r2SCAN gives P42/nmc tetragonal HfO2, Sc on 6.25% of cation sites, compensating O vacancies on 1.56% of O sites (polar-phase (001) in-plane lattice, ε∥ = -3%, this phase in its lowest-energy epitaxial orientation, single quasirandom Hf30Sc2O63 supercell) (remark: the same calculation in r2SCAN+rVV10 missed its lab check; the tetragonal cell is distorted, and is tetragonal only on average) a mean static dielectric constant at fixed strain of 30.4, an out-of-plane static dielectric constant at fixed strain, with the fourfold axis along the film normal of 18.5, a smallest principal static relative permittivity, strain-clamped of 18.5, an intermediate principal static dielectric constant (strain-clamped) of 32.5 and a highest principal static k value at fixed strain of 40.2. LDA predicts that anatase TiO2 with 2 Y for Ti and 1 O vacancy in 16 formula units (lowest arrangement found, stress-free, space group Pm, the ideal anatase cell's axes a ≤ b, single domain at 0 K and fixed strain) (remark: the same calculation in r2SCAN+rVV10 missed its lab check; the anatase cell is probably only metastable; a very soft mode makes the permittivity uncertain along one axis; functionals disagree on whether it's polar; the cell is polar, so this may be a frozen ferroelectric's response) has a mean static dielectric constant ε0 of 66.0, a zero-frequency relative permittivity along a of 131, a static relative permittivity along the b axis of 43.5 and a static relative permittivity along the c axis of 23.3. r2SCAN predicts that ZrO2 with the tetragonal P42/nmc structure (pinned to the (101) surface mesh of the polar phase at -1% biaxial strain, own lowest-energy film orientation) (remark: the same calculation in r2SCAN+rVV10 missed its lab check) has a mean static dielectric constant at fixed strain of 48.6, a static εzz at fixed strain, z along the film normal and the fourfold axis at about 45° to z of 44.6, a smallest principal static relative permittivity, strain-clamped of 17.9, an intermediate principal static dielectric constant (strain-clamped) of 60.0 and a highest principal static k value at fixed strain of 68.0. LDA predicts that Sr-doped monoclinic ZrO2 (P21/c) with Sr on 3.12% of cation sites and charge-compensating vacancies on 1.56% of O sites (polar-phase (001) in-plane lattice, ε∥ = 0%, this phase in its lowest-energy epitaxial orientation, single quasirandom Zr31SrO63 supercell) (remark: not checked against measurements) has a mean static dielectric constant at fixed strain of 19.4, an out-of-plane static dielectric constant (constant strain, long axis parallel to the film normal, twofold axis perpendicular to it) of 16.2, an ε∞ (mean) of 5.26, a smallest principal static relative permittivity, strain-clamped of 16.0, an intermediate principal static dielectric constant (strain-clamped) of 20.7 and a highest principal static k value at fixed strain of 21.6. PBEsol predicts that baddeleyite-type (P21/c) ZrO2 with 1.56% of O sites left empty and no charge compensation of the vacancies (clamping: polar-phase (001) plane at -2% biaxial strain, orientation: lowest in energy for this phase, cell: Zr32O63) (remark: not checked against measurements) has a mean static dielectric constant at fixed strain of 19.7, an out-of-plane static dielectric constant (constant strain, long axis parallel to the film normal, twofold axis perpendicular to it) of 16.4, an ε∞ (mean) of 5.57, a smallest principal static relative permittivity, strain-clamped of 16.2, an intermediate principal static dielectric constant (strain-clamped) of 20.8 and a highest principal static k value at fixed strain of 22.1. LDA gives perovskite-phase CaTiO3 ((001) film at +3% biaxial strain, space group Pmn21, pseudocubic axes a ≤ b, single domain at 0 K and fixed strain) (remark: the same calculation in r2SCAN+rVV10 missed its lab check; the cell is polar, so this may be a frozen ferroelectric's response; r2SCAN+rVV10 overestimates undoped CaTiO3's permittivity) a mean static dielectric constant ε0 of 52.9, a static εr perpendicular to the film surface of 54.2, a zero-frequency relative permittivity along a of 52.3, a static relative permittivity along the b axis of 52.3 and a static relative permittivity along the c axis of 54.2. PBEsol gives Mg-doped monoclinic HfO2 (P21/c) with Mg on 3.12% of cation sites and charge-compensating vacancies on 1.56% of O sites (polar-phase (111) in-plane lattice, ε∥ = 0%, this phase in its lowest-energy epitaxial orientation, single quasirandom Hf31MgO63 supercell) (remark: not checked against measurements; the monoclinic phase is strongly distorted) a mean static dielectric constant at fixed strain of 25.2, a static relative permittivity perpendicular to the film, strain fixed, long axis ~55° and twofold axis ~55° from the normal, normal in its acute angle of 20.8, an ε∞ (mean) of 4.87, a smallest principal static relative permittivity, strain-clamped of 16.0, an intermediate principal static dielectric constant (strain-clamped) of 22.6 and a highest principal static k value at fixed strain of 37.1. LDA gives Ba-doped monoclinic HfO2 (P21/c) with Ba on 3.12% of cation sites and charge-compensating vacancies on 1.56% of O sites (polar-phase (001) in-plane lattice, ε∥ = +1%, this phase in its lowest-energy epitaxial orientation, single quasirandom Hf31BaO63 supercell) (remark: not checked against measurements) a mean static dielectric constant at fixed strain of 18.3, an out-of-plane static dielectric constant (constant strain, long axis parallel to the film normal, twofold axis perpendicular to it) of 15.3, an ε∞ (mean) of 4.99, a smallest principal static relative permittivity, strain-clamped of 14.9, an intermediate principal static dielectric constant (strain-clamped) of 19.9 and a highest principal static k value at fixed strain of 20.1. r²SCAN+rVV10 predicts that tetragonal P42/nmc Hf0.5Zr0.5O2 with Lu and Ta substituting 6.25% and 6.25% of the cations, respectively (fully relaxed, single Hf14Zr14Lu2Ta2O64 SQS) (remark: this method missed its lab check; linear only in small fields) has a mean static dielectric constant at fixed strain of 60.0, a smallest principal static relative permittivity, strain-clamped of 19.6, an intermediate principal static dielectric constant (strain-clamped) of 68.8 and a highest principal static k value at fixed strain of 91.7. r2SCAN gives ZrO2 in the polar orthorhombic Pca2_1 structure with Ca replacing 3.12% of the cations and O vacancies on 1.56% (compensating) and 1.56% (uncompensated) of the O sites (fully relaxed, single Zr31CaO62 SQS) (remark: not checked against measurements) a mean static dielectric constant at fixed strain of 26.2, an ε∞ (mean) of 5.16, an εa at fixed strain (static, long axis) of 21.9, an ε22^S (static) of 27.4 and a static relative permittivity εr along the polar c-axis at constant strain of 29.3. r²SCAN+rVV10 predicts that P42/nmc tetragonal Hf0.5Zr0.5O2, Sc on 6.25% of cation sites, compensating O vacancies on 1.56% of O sites (polar-phase (111) in-plane lattice, ε∥ = -1%, this phase in its lowest-energy epitaxial orientation, single quasirandom Hf15Zr15Sc2O63 supercell) (remark: this method missed its lab check) has a mean static dielectric constant at fixed strain of 44.4, a static εzz at fixed strain, z along the film normal and the fourfold axis at about 55° to z of 54.5, a smallest principal static relative permittivity, strain-clamped of 19.6, an intermediate principal static dielectric constant (strain-clamped) of 45.2 and a highest principal static k value at fixed strain of 68.3. PBEsol predicts that monoclinic (P21/c) Hf0.5Zr0.5O2 with Ba on 3.12% of the cation sites and compensating vacancies on 1.56% of the O sites (clamped to the polar phase's (001) plane at -2% biaxial strain, in its own lowest orientation, one quasi-random Zr16Hf15BaO63 cell) (remark: not checked against measurements) has a mean static dielectric constant at fixed strain of 18.8, an out-of-plane static dielectric constant (constant strain, long axis parallel to the film normal, twofold axis perpendicular to it) of 16.3, an ε∞ (mean) of 5.17, a smallest principal static relative permittivity, strain-clamped of 15.9, an intermediate principal static dielectric constant (strain-clamped) of 20.1 and a highest principal static k value at fixed strain of 20.6. LDA predicts that silicon-doped Hf0.5Zr0.5O2 in the polar Pca2_1 phase, Si on 6.25% of cation sites ((111) film, in-plane biaxial strain -1%, a single quasi-random Hf15Zr15Si2O64 configuration) (remark: not checked against measurements) has a mean static dielectric constant at fixed strain of 25.3, an out-of-plane static relative permittivity of the film, strain-clamped of 26.8, an ε∞ (mean) of 5.23, an εa at fixed strain (static, long axis) of 19.4, an ε22^S (static) of 27.6 and a static relative permittivity εr along the polar c-axis at constant strain of 28.9. r²SCAN+rVV10 with PBEsol's Born charges and ε∞ gives F-doped anatase TiO2 with 4 F substituting for O and 1 titanium vacancy per 8 formula units (most stable of the configurations tested, unstressed P2 structure, axes as in ideal anatase with a ≤ b, single-domain constant-strain values at 0 K) (remark: this method missed its lab check) a mean static dielectric constant ε0 of 43.2, a zero-frequency relative permittivity along a of 54.6, a static relative permittivity along the b axis of 54.6 and a static relative permittivity along the c axis of 20.6. r²SCAN+rVV10 gives titanium-doped ZrO2 in the polar Pca2_1 phase, Ti on 12.5% of cation sites ((001) film, in-plane biaxial strain 0%, a single quasi-random Zr28Ti4O64 configuration) (remark: not checked against measurements) a mean static dielectric constant at fixed strain of 31.1, an out-of-plane static relative permittivity of the film, strain-clamped of 36.3, an ε∞ (mean) of 5.27, an εa at fixed strain (static, long axis) of 23.8, an ε22^S (static) of 33.3 and a static relative permittivity εr along the polar c-axis at constant strain of 36.3. r²SCAN+rVV10 predicts that polar orthorhombic (Pca21) Hf0.5Zr0.5O2 with Mn on 9.38% of the cation sites and compensating vacancies on 4.69% of the O sites (fully relaxed, single Zr15Hf14Mn3O61 SQS) has a mean static dielectric constant at fixed strain of 24.5, an εa at fixed strain (static, long axis) of 20.6, an ε22^S (static) of 24.7 and a static relative permittivity εr along the polar c-axis at constant strain of 28.3. r²SCAN+rVV10 predicts that Al-doped monoclinic HfO2 (P21/c) with Al on 6.25% of cation sites and charge-compensating vacancies on 1.56% of O sites (polar-phase (001) in-plane lattice, ε∥ = -2%, this phase in its lowest-energy epitaxial orientation, single quasirandom Hf30Al2O63 supercell) (remark: not checked against measurements) has a mean static dielectric constant at fixed strain of 17.1, an out-of-plane static dielectric constant (constant strain, long axis parallel to the film normal, twofold axis perpendicular to it) of 15.2, an ε∞ (mean) of 4.53, a smallest principal static relative permittivity, strain-clamped of 14.2, an intermediate principal static dielectric constant (strain-clamped) of 17.8 and a highest principal static k value at fixed strain of 19.4. r2SCAN predicts that La-doped monoclinic Hf0.5Zr0.5O2 (P21/c) with La on 6.25% of cation sites and charge-compensating vacancies on 1.56% of O sites (polar-phase (111) in-plane lattice, ε∥ = +2%, this phase in its lowest-energy epitaxial orientation, single quasirandom Hf15Zr15La2O63 supercell) (remark: not checked against measurements) has a mean static dielectric constant at fixed strain of 20.9, a static permittivity normal to the film at fixed strain, with its long axis at about 55° to the film's normal, its twofold axis at about 55° to the film's normal and the normal within its obtuse angle of 21.4, an ε∞ (mean) of 4.81, a smallest principal static relative permittivity, strain-clamped of 17.7, an intermediate principal static dielectric constant (strain-clamped) of 21.7 and a highest principal static k value at fixed strain of 23.2. PBEsol gives perovskite SrTiO3 ((111) film at +0.5% biaxial strain, space group Cc, pseudocubic axes a ≤ b ≤ c, single domain at 0 K and fixed strain) (remark: the same calculation in r2SCAN+rVV10 missed its lab check; a very soft mode makes the permittivity uncertain normal to the film; functionals disagree over twofold along one direction; functionals disagree on how polar it is; the cell is polar, so this may be a frozen ferroelectric's response; its symmetry isn't settled; omits the quantum motion that keeps real SrTiO3 non-polar) a mean static dielectric constant ε0 of 252, a static εr perpendicular to the film surface of 188, a zero-frequency relative permittivity along a of 139, a static relative permittivity along the b axis of 308 and a static relative permittivity along the c axis of 308. LDA gives Sr-doped monoclinic Hf0.5Zr0.5O2 (P21/c) with Sr on 3.12% of cation sites and charge-compensating vacancies on 1.56% of O sites (polar-phase (111) in-plane lattice, ε∥ = +2%, this phase in its lowest-energy epitaxial orientation, single quasirandom Zr16Hf15SrO63 supercell) (remark: not checked against measurements) a mean static dielectric constant at fixed strain of 19.6, a static permittivity normal to the film at fixed strain, with its long axis at about 55° to the film's normal, its twofold axis at about 55° to the film's normal and the normal within its obtuse angle of 20.4, an ε∞ (mean) of 5.25, a smallest principal static relative permittivity, strain-clamped of 16.7, an intermediate principal static dielectric constant (strain-clamped) of 20.6 and a highest principal static k value at fixed strain of 21.4. PBEsol gives Ge-substituted perovskite CaTiO3 (1 Ge on Ti sites per 8 formula units) (T = 0 K, single domain, constant-strain conditions, stress-free P-1 geometry, pseudo-cubic c ≥ b ≥ a) (remark: the same calculation in r2SCAN+rVV10 missed its lab check; functionals disagree over twofold along one direction; r2SCAN+rVV10 overestimates undoped CaTiO3's permittivity) a mean static dielectric constant ε0 of 293, a zero-frequency relative permittivity along a of 202, a static relative permittivity along the b axis of 322 and a static relative permittivity along the c axis of 355. r²SCAN+rVV10 gives monoclinic (P21/c) ZrO2 with Gd on 6.25% of the cation sites and compensating vacancies on 1.56% of the O sites (clamped to the polar phase's (001) plane at -1% biaxial strain, in its own lowest orientation, one quasi-random Zr30Gd2O63 cell) (remark: not checked against measurements) a mean static dielectric constant at fixed strain of 18.9, an out-of-plane static dielectric constant (constant strain, long axis parallel to the film normal, twofold axis perpendicular to it) of 16.2, an ε∞ (mean) of 4.82, a smallest principal static relative permittivity, strain-clamped of 16.0, an intermediate principal static dielectric constant (strain-clamped) of 19.9 and a highest principal static k value at fixed strain of 20.8. r2SCAN predicts that tetragonal P42/nmc HfO2 with Gd and Ta substituting 12.5% and 12.5% of the cations, respectively (fully relaxed, single Hf24Gd4Ta4O64 SQS) (remark: the same calculation in r2SCAN+rVV10 missed its lab check; the tetragonal cell is distorted, and is tetragonal only on average) has a mean static dielectric constant at fixed strain of 29.4, a smallest principal static relative permittivity, strain-clamped of 19.1, an intermediate principal static dielectric constant (strain-clamped) of 30.3 and a highest principal static k value at fixed strain of 38.7. PBEsol predicts that baddeleyite-type (P21/c) ZrO2 with 3.12% of O sites left empty and no charge compensation of the vacancies (clamping: polar-phase (001) plane at 0% biaxial strain, orientation: lowest in energy for this phase, cell: Zr32O62) (remark: not checked against measurements) has a mean static dielectric constant at fixed strain of 21.3, an out-of-plane static dielectric constant (constant strain, long axis parallel to the film normal, twofold axis perpendicular to it) of 17.3, an ε∞ (mean) of 6.15, a smallest principal static relative permittivity, strain-clamped of 17.1, an intermediate principal static dielectric constant (strain-clamped) of 22.8 and a highest principal static k value at fixed strain of 23.9.